{"formula": "clean alpha-Al2O3 (0001)", "case": "ordered monolayer of the sulfonic acid C6H6O3S (R-SO3H → RSO3* + H*, R = phenyl, H* on a surface anion), 5.11 × 10¹⁴ molecules/cm², 2 per cell", "xc": "r2SCAN+rVV10 on rev-vdW-DF2 geometries", "remark": "not checked against measurements; includes a rearrangement of the surface", "SAM formation energy per molecule vs the unfunctionalized surface and gas-phase precursor (negative if exothermic) [eV]": -2.94}
{"formula": "adsorbate-free Mo(110)", "case": "C atom (in C4H9S; bonded to 2 H and 2 C; the higher in binding energy of 2 such) of reacted BuSH (split into C4H9S (on Mo) and H (on Mo)), adsorption density 0.89 nm⁻²", "xc": "r2SCAN on r2SCAN+rVV10 geometries", "remark": "other products may be lower", "ground-state Bader charge of C [e]": 0.06, "Q_Bader of C (final state, incl. core-hole charge) [e]": -1.05, "adsorbate's uptake of Bader electrons in response to core ionisation (overstates the charge transfer)": 0.47}
{"formula": "an isolated pair of neutral Al and V atoms", "case": "lowest electronic state found, classical scattering by the repulsive part of the potential, by centre-of-mass energy", "xc": "scalar-relativistic CCSD(T)", "remark": "not checked against measurements", "momentum-transfer cross section at 100 eV [Å²]": 3.09, "momentum-transfer cross section at 300 eV [Å²]": 1.75, "momentum-transfer cross section at 1000 eV [Å²]": 0.772, "momentum-transfer cross section at 3000 eV [Å²]": 0.347}
{"formula": "SiBCN (amorphous, 8 at% H, model formula Si28B24N54C8H10)", "case": "reaction B-C + HF → B-F + H-C of one molecule with one B-C bond, at one 1.61 Å bond picked as typical, with the attacked B bonded to 2 N and 1 C, and the leaving C to 1 B and 3 Si at angles of 102°, 110° and 132° to the bond, at the transition state", "xc": "r2SCAN+rVV10", "remark": "the glass is a bond-switching model", "Bader atomic charge Q of the attacked boron centre [e]": 2.19, "QTAIM charge of the leaving C atom [e]": -2.51, "Bader charge on the F atom of the molecule [e]": -0.74, "Bader charge on the transferred H atom [e]": 0.42}
{"formula": "wurtzite ZnO", "sg": "P6_3mc", "case": "C hopping between interstitial positions, path: the lowest for long-range travel within one plane, charge +4", "xc": "DFT-HSE06", "remark": "not checked against measurements", "migration energy barrier [eV]": 1.64}
{"formula": "amorphous oxide of Ga and Zn in the atomic ratio 1:5", "case": "O atom (bonded to 1 Ga and 2 Zn; 3.77 Å from the defect) at interstitial H (charge +1; as a hydroxyl; nearest metals Zn at 2.4 Å, Zn at 2.6 Å, Zn at 2.6 Å, Zn at 3.0 Å and Ga at 3.0 Å)", "xc": "DFT-r2SCAN", "remark": "such values missed their lab check; a learned potential made the glass", "¹⁷O quadrupole coupling C_Q (eQV_zz/h) [MHz]": 4.02, "ηQ": 0.45}
{"formula": "in-plane F_Se + V_Se pair in a suspended 2H-WSe2 monolayer", "xc": "r2SCAN+rVV10", "remark": "the same atoms are lower as another defect; such values missed their lab check", "ε(+1/0) − Ev [eV]": 0.62, "Ec − ε(+1/0) [eV]": 1.08, "Fermi-level position of the +1/0 charge-state transition, with the vacuum level as zero [eV]": -4.72, "ε(0/-1) − Ev [eV]": 1.51, "Ec − ε(0/-1) [eV]": 0.20, "Fermi-level position of the 0/-1 charge-state transition, with the vacuum level as zero [eV]": -3.84}
{"formula": "clean C54-TiSi2(001)", "case": "reaction [C5H4N]* + Ru(tmm)(CO)3 → [C5H4N]Ru(tmm)(CO)2* + CO (Ru(tmm)(CO)3 = tricarbonyl(trimethylenemethane)ruthenium) at a full inhibitor layer of pyridine (bound by pyridine → C5H4N* + H*; 3.8 per nm²), 1.57 nm² supercell", "xc": "optB88-vdW//r2SCAN+rVV10", "remark": "not checked against measurements; from a constrained structure, not a true saddle; the slab has a lower form", "transition-state energy relative to the separated reactants [eV]": 3.47, "energy barrier with respect to the adsorbed state [eV]": 4.29}
{"formula": "gaseous SnMe(OH)2", "case": "name: dihydroxo(methyl)tin", "xc": "PBE0-D3(BJ)//ωB97X-D3(BJ)", "remark": "not checked against measurements", "ionization energy without geometry relaxation [eV]": 8.15, "adiabatic ionization energy [eV]": 7.21, "EA (vertical) [eV]": 1.56, "electron affinity E(optimized neutral) − E(optimized anion) [eV]": 2.16, "vertical detachment energy of the anion [eV]": 2.63}
{"formula": "gaseous ZnEt(OiPr)", "case": "name: ethyl(isopropoxo)zinc", "xc": "r2SCAN-D4//ωB97X-D3(BJ)", "remark": "not checked against measurements", "ionization energy without geometry relaxation [eV]": 8.74, "adiabatic ionization energy [eV]": 8.52}
{"formula": "the B20 CoSi(001) / 7 atomic planes of N-terminated rock-salt TiN(111) / B20 CoSi(001) junction", "case": "listed from the bottom up, matched at 5:12:5 surface cells, strained by up to 2.4%, each crystal's close-packed rows turned from the last one's by 7° then 7°", "xc": "RPBE", "remark": "the same calculation in r2SCAN missed its lab check; an idealized interface", "work of adhesion at the upper TiN/CoSi interface [J/m^2]": 1.06}
{"formula": "gas-phase ion-pair formation e⁻ + TiCpH2 → TiH2⁺ (rearranged) + Cp⁻ + e⁻", "xc": "PBE0-D3(BJ)//ωB97X-D3(BJ)", "remark": "not checked against measurements", "0 K thermochemical threshold energy [eV]": 9.16}
{"formula": "Ni(111) with adsorbed CH3C(CH3)N", "xc": "optB88-vdW//rev-vdW-DF2", "remark": "the same calculation in rev-vdW-DF2 missed its lab check", "formation energy E_f with respect to gaseous CH4, NH3 and H2 [eV]": 1.69}
{"formula": "180° ferroelectric domain wall lying in the (10-10) plane of wurtzite CuBr", "case": "zigzag domain wall with the IDB* atomic structure", "xc": "RPA@r2SCAN on r2SCAN+rVV10 geometries", "remark": "not checked against measurements; a lower form on the path isn't counted; in a short cell, with convergence untested", "domain wall formation energy (DWE) [mJ/m²]": 90, "Ea for one-step motion of the whole domain wall, per unit area [mJ/m²]": 89.0}
{"formula": "dissociative attachment process e + VOBr → Br + VO⁻ in the gas phase", "xc": "r2SCAN-D4//ωB97X-D3(BJ)", "remark": "not checked against measurements", "0 K thermochemical threshold energy [eV]": 2.83}
{"formula": "gas-phase negative ion formation via e⁻ + NClBr → NCl + Br⁻", "xc": "CCSD(T)//ωB97X-D3(BJ)", "remark": "not checked against measurements", "0 K thermochemical threshold energy [eV]": -1.86}
{"formula": "gallium dangling bond back-bonded to three nitrogen atoms near the interface of Si3N4 with the (1-100) surface of GaN", "case": "0.7 Å into the GaN from interface 1, total charge 0, reaction: Ga• + H2 → Ga-H + H", "xc": "DFT-HSE06", "remark": "one path at one site in one model; a doubtful saddle; no saddle lies above both ends; not checked against measurements", "ΔETS vs. DB⁰ + H2(g) [eV]": 1.74}
{"formula": "amorphous Ga-Zn oxide (Ga:Zn = 1:1)", "case": "O atom (bonded to 1 Ga and 2 Zn; 3.96 Å from the defect) at interstitial H (charge +1; as a hydroxyl; nearest metals Ga at 2.2 Å, Zn at 2.4 Å, Zn at 2.5 Å, Zn at 2.6 Å and Ga at 2.7 Å)", "xc": "DFT-r2SCAN", "remark": "such values missed their lab check; a learned potential made the glass", "¹⁷O quadrupole coupling C_Q (eQV_zz/h) [MHz]": 4.34, "ηQ": 0.82}
{"formula": "CuAl", "sg": "C2/m", "case": "Al on Cu's site paired with one Cu vacancy, cell with β = 125°", "xc": "DFT-r2SCAN", "remark": "not checked against measurements; a lower path may exist", "pressure derivative of the migration enthalpy, ∂Hm/∂p, for hops along b [Å^3]": 1.8, "ν0 (Vineyard), b-axis hop [THz]": 41, "absolute value of the imaginary vibrational frequency of the transition state for the hop along b [THz]": 3.3}
{"formula": "amorphous indium gallium zinc oxide with an atomic ratio of In:Ga:Zn = 3:1:2", "case": "Ga atom (bonded to 4 O; 2.90 Å from the defect) at an O vacancy holding one H (charge +1; as H on metal; the missing O was bonded to 1 In, 1 Ga and 2 Zn; nearest metals Zn at 2.0 Å, Zn at 2.0 Å, In at 2.5 Å, Ga at 2.9 Å and Ga at 3.2 Å)", "xc": "DFT-r2SCAN", "remark": "not checked against measurements; a learned potential made the glass; without the cell's charged background, about 0.2 eV higher per unit of positive charge; with the core hole its sign may differ", "Ga 1s BE shift (initial state only) vs. mean Ga BE of the defect-free film [eV]": 0.13, "defect-induced initial-state shift in the Ga 1s binding energy of the same atom [eV]": -0.08}
{"formula": "bare InAs(110) surface", "case": "etch step HBr(g) → Br (on 1 In) + H (on 1 As) (HBr splitting its H-Br bond, starting over In and As), 1.57 nm² surface cell", "xc": "HSE06-D3(BJ)//r2SCAN+rVV10", "remark": "not checked against measurements", "reaction barrier with respect to the adsorbed reactant [eV]": 0.24, "transition-state energy relative to the separated reactants [eV]": -0.21, "energy barrier for the back reaction [eV]": 1.30, "effective barrier, defined as the largest rise from any state to a later state [eV]": 0.24}
{"formula": "amorphous In2O3 (a-In2O3)", "case": "O atom (bonded to 3 In; 3.45 Å from the defect) at an O vacancy (charge +2; the missing O was bonded to 4 In; nearest metals In at 2.5 Å, In at 2.6 Å, In at 2.6 Å, In at 2.8 Å and In at 3.3 Å)", "xc": "LAK on r2SCAN geometries", "remark": "such values missed their lab check; a learned potential made the glass", "¹⁷O quadrupole coupling C_Q (eQV_zz/h) [MHz]": 3.04}
{"formula": "second transition state in the aqueous cleavage of the Si-H bond of SiHF2-H by F⁻", "case": "3 further explicit waters, etchant at 1 mol/L, associative path; at this point: Si-O forms, Si-H breaks and 3 H transfers", "xc": "ωB97M-V/SMD//B3LYP-D4", "Wiberg bond index of the Si–H bond to the leaving group": 0.44, "intrinsic atomic orbital partial charge on the central silicon atom [e]": 1.59, "partial charge on the leaving hydrogen from intrinsic atomic orbital analysis [e]": -0.29, "Wiberg bond index (WBI) for the incipient Si–O bond": 0.52}
{"formula": "alpha-Ga2O3", "sg": "R-3c", "case": "Si_Ga, +1 charge state, 1 × 10²⁰ defects per cm³, excluding phonon scattering by free carriers", "xc": "HSE06 (partly with r2SCAN force constants) + T-matrix and Boltzmann transport", "remark": "the same calculation in r2SCAN missed its lab check on dopants that give free carriers; the defect's scattering is probably a little low", "average rate of phonon scattering by defects at 1.5 THz [ns⁻¹]": 0.52, "average rate of phonon scattering by defects at 2 THz [ns⁻¹]": 2.4, "average rate of phonon scattering by defects at 3 THz [ns⁻¹]": 30, "average rate of phonon scattering by defects at 4 THz [ns⁻¹]": 53, "average rate of phonon scattering by defects at 6 THz [ns⁻¹]": 56, "average rate of phonon scattering by defects at 8 THz [ns⁻¹]": 84}
{"formula": "solid Al(iPr-guan)3", "case": "molecular solid, P-1, 2 f.u. per primitive cell, assumed isostructural with the indium analogue", "xc": "r2SCAN+rVV10//rev-vdW-DF2", "remark": "the same calculation in rev-vdW-DF2 missed its lab check on differences between like compounds", "vibrationless sublimation energy Δ_subE at 0 K [kJ/mol]": 157.0, "ΔH_sub(298 K) [kJ/mol]": 153.5}
{"formula": "Nb(110) with its terrace covered by 7.3 F per nm²", "case": "etch step *NbOF + *F → NbOF2(g) (the Nb is an adatom, and takes F from the terrace), 1.23 nm² surface cell", "xc": "rev-vdW-DF2//r2SCAN+rVV10", "remark": "not checked against measurements; the open-shell product is less sure", "Ea,overall (largest rise from any state to a later one, incl. desorption) [eV]": 4.07}
{"formula": "perovskite-phase SrTiO3 with Ba occupying 1 of the Sr sites in 4 formula units", "case": "(111) film at -2% biaxial strain, space group Pm, pseudocubic axes a ≤ b ≤ c", "xc": "DFT-PBEsol", "remark": "not checked against measurements; functionals disagree on how polar it is; for one orientation of the dopants; omits the quantum motion that keeps real SrTiO3 non-polar; includes local shifts around the defects", "average polar displacement of Ti along a [Å]": 0.037, "average b-axis polar displacement of titanium atoms [Å]": 0.043, "average polar displacement of Ti along c [Å]": 0.043}
{"formula": "amorphous Si3N4 with surface densities of 4.3 NH2 and 4.3 NH per nm²", "case": "methanesulfonic acid adsorbed, 1.16 nm² supercell", "xc": "optB88-vdW//r2SCAN+rVV10", "remark": "not checked against measurements; one patch of a glass that a learned potential made; the slab has a lower form", "molecular ΔE_ads (negative for binding) [eV]": -1.09}
{"formula": "the reaction RhCl(PF3)2* + Al* → Rh(PF3)2* + AlCl* on Rh(211)", "xc": "optB88-vdW//rev-vdW-DF2", "remark": "this method puts whole depositions too far uphill; a bond is so stretched that an adsorbate may be little more than its pieces", "reaction energy relative to isolated adsorbed species, without coadsorbate interactions [eV]": -0.60}
{"formula": "vacancy-compensated Ca-doped Pca2₁ ZrO2, Ca on 3.12% of cation sites and vacancies on 1.56% of O sites", "case": "Zr31CaO63 SQS (one configuration), (001) film strained biaxially by +1%, collective polarization reversal, o-t-o path", "xc": "r2SCAN+rVV10", "transition-state cell volume normalized per cation site [Å^3]": 34.59, "calculated band gap Eg (at the transition state) [eV]": 4.28}
{"formula": "bare Ru(0001)", "case": "C atom (in CH3; bonded to 3 H, and to 3 Ru of the surface) of reacted SiMe3(OEt) (split into C4H11OSi (on Ru) and CH3 (on Ru)), coverage 0.99 per nm²", "xc": "PBEsol ΔSCF on r2SCAN+rVV10 geometries", "remark": "not checked against measurements; other products may be lower", "core-level C 1s binding-energy shift (relative to C bonded to 3 H and Si in gaseous SiMe3(OEt), after adding the adsorbate-free surface's work function) [eV]": -0.40}
{"formula": "wurtzite-type Al0.75Sc0.25N with lanthanum substituted on 16.7% of the cation sites", "case": "biaxially strained (-2%) (0001) film, single Al28Sc12La8N48 SQS, coherent polarization reversal through the layered hexagonal phase", "xc": "DFT-r2SCAN", "remark": "the same calculation in r2SCAN+rVV10 missed its lab check; real films switch at far lower fields", "homogeneous-switching coercive field from the path's steepest slope, forward [MV/cm]": 39.5, "Ec,int from the path's maximum slope, backward direction [MV/cm]": 41.1}